Tl2Hg5Te8 (I-4m2), (211) surface; r²SCAN+rVV10 (remark: perhaps lowered by a distortion); surface energy γ 0.31 J m⁻²
KV2Te3 (R-3m), (01-15) surface; r²SCAN+rVV10; surface energy γ 0.47 J m⁻²
(231)-oriented ordered W0.8Mo0.2 surface (I4/m, tetragonal); r2SCAN; surface energy γ 3.76 J m⁻²
(114)-oriented Fe2MnB4 surface (Immm, orthorhombic); r2SCAN; surface energy γ 2.21 J m⁻²
CaB6 (Pm-3m), (110) surface; PBEsol; surface energy γ 2.38 J m⁻²
(01-12)-oriented Ga4RhNi3 surface (R3, rhombohedral), spin-unpolarized; r2SCAN; surface energy γ 1.63 J m⁻²
Sr3Bi4 (Cmcm), (113) surface; r2SCAN; surface energy γ 0.41 J m⁻²
(001)-oriented Au7La3Ge4 surface (C2/m, monoclinic); r2SCAN; surface energy γ 0.78 J m⁻²
(20-1)-oriented W8Ti7HfTl8O40F8 surface (Cm, monoclinic); r2SCAN; surface energy γ 0.67 J m⁻²
(110)-oriented CdAg2GeTeS3 surface (Cm, monoclinic); r²SCAN+rVV10; surface energy γ 0.51 J m⁻²
(20-3)-oriented Au5Sr7 surface (C2/m, monoclinic); r2SCAN; surface energy γ 0.48 J m⁻²
(114)-oriented ZrAl3-type InPd3 surface; r2SCAN; surface energy γ 1.32 J m⁻²
(10-11)-oriented OsHfGe surface (P-62m, hexagonal); r2SCAN; surface energy γ 2.19 J m⁻²
(112)-oriented V2Ni2SrO8 surface (I4_1cd, tetragonal); r²SCAN+U; surface energy γ 1.00 J m⁻²
(001)-oriented PdNi3Ge4 surface (P2_1/m, monoclinic), spin-unpolarized; r2SCAN; surface energy γ 1.15 J m⁻²
(10-10)-oriented Ta4SiC2 surface (P6_3/mmc, hexagonal); r2SCAN; surface energy γ 2.38 J m⁻²
(100)-oriented CuGa3N20O56 surface (C2, monoclinic); r²SCAN+rVV10; surface energy γ 0.19 J m⁻²
(210)-oriented In2ZnGeN4 surface (Pmn2_1, orthorhombic); r2SCAN; surface energy γ 1.53 J m⁻²
Ti3MoRe2 (Cmmm), (130) surface; r2SCAN; surface energy γ 2.66 J m⁻²
(001)-oriented W7PdSe16 surface (P1, triclinic); r²SCAN+rVV10; surface energy γ 0.19 J m⁻²
(01-11)-oriented Al3Fe14Dy2 surface (R-3m, rhombohedral); r2SCAN; surface energy γ 1.90 J m⁻²
(102)-oriented Nb5Si2As surface (I4/mcm, tetragonal); r²SCAN+rVV10; surface energy γ 2.49 J m⁻²
(001)-oriented Mg4Al3Ru(HPO4)4(PO4)4·8H2O surface (P1, triclinic); r2SCAN (remark: perhaps lowered by a distortion); surface energy γ 0.63 J m⁻²
(100)-oriented Au2Pd8Te surface (C2/m, monoclinic); r2SCAN; surface energy γ 1.27 J m⁻²